clean Mo(110) surface, reaction [C4H9O3P]H* + MoCl5 → [C4H9O3P]MoCl4* + HCl at a full inhibitor layer of butylphosphonic acid (bound by BuPO3H2 → PC4H10O3* + ½ H2; 5.9 per nm²), less one molecule per cell,, slab cell with a surface area of 1.54 nm² by r2SCAN+rVV10 (remark: not checked against measurements; from a constrained structure, not a true saddle; the adsorbed precursor is ionized, so this holds only at about one per cell; the reference layer relaxed to a lower form) => activation barrier from the adsorbed state 2.51 eV